Simulation summary

DFT-LDA predicts that HfZrPtSe6 [P3m1] has a formation energy of -1.03 eV/atom.
BEEF-vdW predicts that Pb2Sn2HgSe5 [Cm] (on the lattice of Pb2Sn2HgS5) has a calculated direct gap E_g,dir of 0.483 eV.
PET-OMAD-S (machine-learned potential) predicts that pilsenite (Bi4Te3) [R-3m] has a Voigt–Reuss–Hill shear modulus of 15.60 GPa, an aggregate Young's modulus Y (VRH) of 40.74 GPa, an elastic stiffness constant C11 of 51.81 GPa, an elastic stiffness constant C12 of 19.95 GPa, an elastic stiffness constant C13 of 30.82 GPa and an elastic stiffness constant C33 of 50.17 GPa.
HSE gives CsRbLi4Cl6 [C2/m] (remark: doubtful: it includes the strain energy of another functional's geometry) a formation energy of -1.99 eV/atom.
DFT-LDA gives Zn5S4Te [Imm2] an effective mass of electrons of 0.14 m_0.
DSH+SOC gives the lutetium indium selenide LuInSe2 [R3m] a calculated direct gap E_g,dir of 2.334 eV.
r²SCAN gives the copper zinc aluminum sulfide CuZn2AlS4 [I-42m] a wavenumber of the lowest-lying optical phonon at the Brillouin zone centre (negative if imaginary) of 86.85 cm^-1, an orientation-averaged phonon thermal conductivity at room temperature of 12.14 W/m-K, a phonon thermal conductivity perpendicular to the c-axis at room temperature of 11.99 W/m-K, a lattice thermal conductivity parallel to c (300 K) of 12.43 W/m-K and an isotopically pure lattice thermal conductivity κ_pure at room temperature, averaged over x, y and z of 12.30 W/m-K.
TM gives phi-AgIn2 [I4/mcm] (-3% isotropic strain within the (110) plane) an electronic density of states near the Fermi level (within about 0.2 eV) of 0.368 states/eV per atom and an average in-plane stress (tensile positive) of -2.600 GPa.
MACE-MPA-0 (machine-learned potential) predicts that Ba2CuSe3 [Immm] has a bulk elastic modulus of 37 GPa.
r2SCAN+D3(BJ) gives the lithium gold aluminum sulfide LiAuAl2S4 [I-4] a calculated E_gap of 2.48 eV.
r²SCAN gives Al3As4BiGa2InSb [Cm] an avg. distance from Sb to its 4 NNs of 2.651 Å and an avg. distance from Bi to its 4 NNs of 2.689 Å.
GGA-PBEsol gives the Zn-Al compound Zn2Al [Cmmm] an atomic volume of 14.9 A^3/atom.
SevenNet-0 (machine-learned potential) predicts that the La-Y-Au compound LaY4Au [P4/mmm] has a wavenumber of the lowest-lying optical phonon at the Brillouin zone centre (negative if imaginary) of 27.28 cm^-1.
GLLB-SC predicts that BaClH3Sr [C2/m] has a calculated E_gap of 4.54 eV.
r2SCAN+D3(BJ) predicts that the Mg-Lu-Pd-Ag compound MgLuPdAg [F-43m] has an electronic density of states near the Fermi level (within about 0.2 eV) of 0.554 states/eV per atom and a mean Fermi speed of 7.126 10⁵ m/s.
PBEsol+D3(BJ) predicts that LuCdPO [R-3m] has a hole effective mass m_h* harmonically averaged over directions of 0.399 m_0.
r²SCAN predicts that BrH3Sr2 [P-3m1] (remark: doubtful: two programs disagree under PBEsol) has a birefringence n_∥ − n_⊥ relative to the optic axis of -0.075.
GGA-PBEsol predicts that the Ta-Os-In compound TaOs2In [Fm-3m] has an atomic volume of 16.0 A^3/atom.
PET-OMat-S (machine-learned potential) predicts that the strontium zinc silver phosphide Sr2ZnAgP2 [P-6m2] has an atomic volume of 23.5 A^3/atom.
In experiments on GeO2 (rutile, P42/mnm), the band gap is 4.6 eV. LAK gives GeO2 [Fm-3m] a calculated E_gap of 0.25 eV.
GGA-PBEsol predicts that ordered Mo0.25W0.75 [Immm] (-1% isotropic strain within the (010) plane) (remark: without LO-TO splitting) has an ω_max(Γ) of 260 cm^-1.
GFN1-xTB (tight binding) gives CSi3 [Pmmn] a maximum phonon frequency at Γ (simulation cell) of 673.8 cm^-1.
GGA-PBEsol predicts that the iron palladium boride Fe3PdB2 [Fmm2] has an atomic volume of 9.5 A^3/atom.
HSE gives the Sr-Al compound SrAl [I4/mmm] a calculated E_gap of 0.00 eV.
optB88-vdW gives RbPtO6Cl [P312] (+0.5% uniaxial strain along [0001]) a strain-induced change in total energy of 0.073 meV per atom and a uniaxial stress (+ tensile, − compressive) of 0.318 GPa.
HSE gives the barium zirconium titanium nitride Ba2ZrTiN4 [P4mm] an a of 4.046 Å, a c-axis length of 8.283 Å, a density of 5.753 g/cm³, a mean NN distance of 2.182 Å, a minimum first-shell distance around Ba of 2.799 Å and a longest Ba bond length in the first coordination shell of 3.462 Å.
PET-OMAD-S (machine-learned potential) gives the Ir-Cu compound Ir3Cu [Pmmm] a Voigt–Reuss–Hill shear modulus of 158.5 GPa, an aggregate Young's modulus Y (VRH) of 403.8 GPa, a ν_H of 0.274, a polycrystalline longitudinal sound velocity of 5.078 km/s, a transverse wave speed c_T in a polycrystalline solid of 2.835 km/s and a θ_D^el of 394.9 K.
GGA-PBEsol predicts that AlO2SY [P4mm] has a static relative permittivity of 10.7.
MACE-MPA-0 (machine-learned potential) gives the hafnium sulfide Hf2S [P63/mmc] (+1.5% isotropic strain within the (0001) plane) an atomic volume of 20.0 A^3/atom.
r²SCAN gives the zirconium niobium aluminum carbide ZrNbAlC [P-6m2] an atomic volume of 15.8 A^3/atom.
GGA-PBEsol predicts that the barium strontium zinc sulfide Ba3SrZn2S6 [Cm] has an atomic volume of 25.8 A^3/atom.
r²SCAN predicts that the Mg-Pt-In compound MgPt2In [P4/mmm] has an atomic volume of 16.7 A^3/atom.